Calculated properties

Task: estimate the r2SCAN+rVV10 result for RbCoO2 (space group #166).
Answer: mass density 6.20 g/cm³, energy relative to competing phases 144 meV per atom and cohesion energy 4.22 eV per atom
Experimentally, RbCoO2 (orthorhombic, Pbca) has a density of 4.46 g/cm³ (powder, directly measured, not X-ray density).

Q: What does DFT (r2SCAN) give for La2Pt (space group #62) (without spin polarization)?
A: The mass density is 7.45 g/cm³, the cohesion energy is 5.33 eV per atom and the density of states at the Fermi level is 1.151 per eV per atom.

Q: What does DFT (r2SCAN) give for ThMnGe3 (space group #107)?
A: The mass density is 8.69 g/cm³, the energy relative to competing phases is 112 meV per atom, the cohesion energy is 4.55 eV per atom and the density of states at the Fermi level is 0.46 per eV per atom.

Q: What does DFT (r2SCAN) give for BaRh2Si2 (space group #139)?
A: The mass density is 6.43 g/cm³, the energy relative to competing phases is 20 meV per atom, the cohesion energy is 5.39 eV per atom and the density of states at the Fermi level is 0.23 per eV per atom.

Task: estimate the DFT (r2SCAN) result for zinc metal (space group #164).
Answer: mass density 7.41 g/cm³, energy relative to competing phases 15 meV per atom, cohesion energy 1.46 eV per atom and density of states at the Fermi level 0.21 per eV per atom
Experimentally, Zn (distorted hcp, P63/mmc) has a density of 7.14 g/cm³ (298 K). Experimentally, Zn (hcp, P63/mmc) has a cohesive energy of 1.35 eV per atom (0 K).

Task: estimate the DFT (r2SCAN) result for NiGa2 (space group #123).
Answer: mass density 7.36 g/cm³, cohesion energy 3.72 eV per atom and density of states at the Fermi level 0.462 per eV per atom

Q: What does DFT (r2SCAN) give for Ti4Sn2C3 (space group #166)?
A: The mass density is 6.16 g/cm³, the energy relative to competing phases is 49 meV per atom, the cohesion energy is 6.11 eV per atom and the density of states at the Fermi level is 0.19 per eV per atom.

Task: estimate the r2SCAN+rVV10 result for LaIr5 (space group #191).
Answer: mass density 17.28 g/cm³, energy relative to competing phases 106 meV per atom, cohesion energy 7.31 eV per atom and density of states at the Fermi level 1.23 per eV per atom